Calculations on orthorhombic TeSeO4 [Ima2] with DFT (PBEsol) yield a highest Γ-point phonon frequency of the simulation cell of 798.1 cm^-1. With DFT (r2SCAN), we obtain for monoclinic Ti2MoC [C2/m] (on the lattice of Ti2NbC) a density of states within about 0.2 eV of the Fermi energy of 0.991 states/eV per atom, an average v_F of 2.775 10⁵ m/s, a direction-averaged ω_p of 4.251 eV and a direction-averaged ρλ of 8.288 10⁻¹⁶ Ω m². With MACE-MPA-0 (machine-learned potential), we obtain for tetragonal HfRhPtZn [I-4m2] a lowest zone-centre optic mode frequency (negative when imaginary) of 113.0 cm^-1. Calculations on monoclinic Sn2Ge3 [C2/m] with hybrid DFT (HSE06) yield a computed electronic band gap of 0.0 eV. With hybrid DFT (HSE06), we obtain for rhombohedral Na3Ag3Sb2 [R-3m] (+2% uniaxial strain along [0001]) a computed minimum direct energy gap of 1.091 eV, a strain energy of 1.222 meV/atom and a uniaxial stress σ (positive in tension) of 0.729 GPa. With DFT (r2SCAN), we obtain for orthorhombic Mg3Y6Al2In [Immm] a ΔH_f of -0.4 eV per atom. With DFT (PBEsol), we obtain for hexagonal MgPt2 [P-62m] an electron-phonon resistivity at 300 K of 8 μΩ-cm. With DFT (PBEsol), we obtain for cubic Cd3Te2Cl2 [I213] a lowest zone-centre optic mode frequency (negative when imaginary) of 21.68 cm^-1, a mean clamped-ion dielectric constant of 6.576, an isotropically averaged refractive index n(λ → ∞) of 2.564 and an optical anisotropy Δn (n_e − n_o) of 0.000. With DFT (r2SCAN), we obtain for monoclinic Rb2SnF2Cl4 [C2/m] a lowest zone-centre optic mode frequency (negative when imaginary) of -41.27 cm^-1. Calculations on orthorhombic In3Al2P4Sb [Imm2] with MS0 (remark: doubtful: it includes the strain energy of another functional's geometry) yield a ΔH_f of -0.4 eV per atom. With DFT (PBEsol), we obtain for rhombohedral SrCaPt3Zn [R3m] (+1.5% uniaxial strain along [1-100]) (remark: without LO-TO splitting) a highest-frequency Γ mode without LO–TO splitting of 227 cm^-1. Calculations on rhombohedral Sc2PC [R-3m] with DFT (PBEsol) yield a cell volume per atom of 15 Å^3/atom. Calculations on MgCd3Pb2O8 [R-3m] with DFT (PBEsol) yield a Hill shear modulus of 32.13 GPa, a VRH-averaged elastic modulus E of 88.89 GPa, an elastic stiffness coefficient c11 of 174.4 GPa, an elastic stiffness coefficient c12 of 104.4 GPa, an elastic stiffness coefficient c13 of 97.41 GPa and an elastic stiffness coefficient c33 of 198.2 GPa. Calculations on Sr2CaIn3Bi6 [C2/m] with DFT (r2SCAN) yield a computed electronic band gap of 0.0 eV. With hybrid DFT (HSE06), we obtain for trigonal CaYCu2Ge2 [P-3m1] (remark: without LO-TO splitting) a highest-frequency Γ mode without LO–TO splitting of 214 cm^-1. With SevenNet-0 (machine-learned potential), we obtain for rhombohedral RbYIn2I6 [R3] an elastic stiffness coefficient c44 of 2.72 GPa, a Hill-averaged Poisson ratio of 0.414, an isotropic aggregate V_P of 1.803 km s⁻¹, a transverse sound velocity v_t of the polycrystalline aggregate of 0.689 km s⁻¹ and a Debye temperature Θ_D from the average sound velocity of 62.74 K. With PET-MAD-S 1.6 (machine-learned potential), we obtain for trigonal NaCaLaH6 [P3] a ΔH_f of -0.6 eV per atom. With BEEF-vdW, we obtain for Ba2AgCu [R3m] a ΔH_f of -0.2 eV per atom. With DFT (PBEsol), we obtain for orthorhombic MgZn2O3 [Imm2] (remark: without LO-TO splitting) a highest-frequency Γ mode without LO–TO splitting of 536 cm^-1. With hybrid DFT (HSE06), we obtain for monoclinic Ag2CuAl3 [Pm] a density of states within about 0.2 eV of the Fermi energy of 0.242 states/eV per atom. Calculations on tetragonal LuOsSi3 [I4mm] with HSEsol+SOC yield a lowest zone-centre optic mode frequency (negative when imaginary) of 98.17 cm^-1. With DFT-LDA, we obtain for trigonal Ti2Si3C5 [P3m1] (remark: doubtful: it includes the strain energy of another functional's geometry) a ΔH_f of -0.1 eV per atom. With DFT (PBEsol), we obtain for tetragonal Ag2Rh5 [I4/mmm] (+2% uniaxial strain along [001]) a cell volume per atom of 14 Å^3/atom. Calculations on orthorhombic In5NP3As [Imm2] (-2% uniaxial strain along [100]) with GFN1-xTB (tight binding) yield a cell volume per atom of 25 Å^3/atom.